{"compound": "ZrTiTa₃Si₄", "space_group": "P2₁", "method": "PBEsol", "formation enthalpy [eV per atom]": -0.80}
{"compound": "CsRbLa₂O₄", "space_group": "P6̄m2", "method": "N12", "remark": "doubtful: it includes the strain energy of another functional's geometry", "formation enthalpy [eV per atom]": -2.55}
{"compound": "Ta₃Nb₉Cr₄", "space_group": "Pm3̄m", "method": "r²SCAN-L", "remark": "doubtful: it includes the strain energy of another functional's geometry", "formation enthalpy [eV per atom]": 0.13}
{"compound": "SnGeSeTe", "space_group": "R3m", "method": "LDA", "remark": "doubtful: it includes the strain energy of another functional's geometry", "formation enthalpy [eV per atom]": -0.25}
{"compound": "Y₄TaN₅", "space_group": "I4", "method": "r²SCAN", "formation enthalpy [eV per atom]": -1.79}
{"compound": "Sr₄Pd₈Bi₃Sb", "space_group": "Fmm2", "method": "PBEsol", "formation enthalpy [eV per atom]": -0.63}
{"compound": "InGa₂AlS₆", "space_group": "C2/c", "method": "LDA", "remark": "doubtful: it includes the strain energy of another functional's geometry", "formation enthalpy [eV per atom]": -0.86}
{"compound": "ScIn₃Al₃N₇", "space_group": "Cm", "method": "r²SCAN", "formation enthalpy [eV per atom]": -0.97}
{"compound": "Ti4NiGaN2", "space_group": "P-6m2", "method": "PBEsol", "formation enthalpy [eV per atom]": -1.21}
{"compound": "tricopper germanide", "space_group": "Pm3̄m", "method": "r²SCAN", "formation enthalpy [eV per atom]": 0.04}
{"compound": "Al₆AsSb₅", "space_group": "C2", "method": "PBEsol", "formation enthalpy [eV per atom]": -0.16}
{"compound": "caesium hexafluoroplatinate(IV)", "space_group": "P3̄m1", "method": "r²SCAN", "formation enthalpy [eV per atom]": -2.40}
{"compound": "Ti₄C₃O", "space_group": "R3̄m", "method": "MS0", "remark": "doubtful: it includes the strain energy of another functional's geometry", "formation enthalpy [eV per atom]": -1.37}
{"compound": "RhMn₃Se₈", "space_group": "P3̄m1", "method": "r²SCAN+rVV10", "formation enthalpy [eV per atom]": -0.64}
{"compound": "HfZr₂Se₃Te₃", "space_group": "Cm", "system": "atomically thin sheet, 1 layer", "method": "optB86b-vdW", "remark": "doubtful: it includes the strain energy of another functional's geometry", "formation enthalpy [eV per atom]": -1.01}
{"compound": "SrFe₂OS₂", "space_group": "Pmmn", "method": "r²SCAN", "remark": "not the ground state", "formation enthalpy [eV per atom]": -1.48}
{"compound": "Au₅Cu₄Ge", "space_group": "P4/mmm", "method": "PBEsol", "formation enthalpy [eV per atom]": -0.02}
{"compound": "DyZnAl", "space_group": "P6̄2m", "method": "MACE-MPA-0 (machine-learned potential)", "formation enthalpy [eV per atom]": -0.45}
{"compound": "HfZrAl", "space_group": "P6₃/mmc", "method": "rev-vdW-DF2", "formation enthalpy [eV per atom]": -0.32}
{"compound": "HfZr4Se10", "space_group": "C2/m", "method": "PET-OMat-S+D3(BJ) (machine-learned potential)", "formation enthalpy [eV per atom]": -1.35}
{"compound": "Cs₃RbCd₂Pb₂", "space_group": "Pm", "method": "r²SCAN", "formation enthalpy [eV per atom]": -0.28}
{"compound": "Fr₆Rb₂Cu₅Ag₃", "space_group": "Fmmm", "method": "r²SCAN", "formation enthalpy [eV per atom]": 0.43}
{"compound": "ZnHfO₃", "space_group": "R3c", "method": "PBEsol", "formation enthalpy [eV per atom]": -2.73}
{"compound": "TiPd₇", "space_group": "I4/mmm", "method": "PBEsol", "formation enthalpy [eV per atom]": -0.39}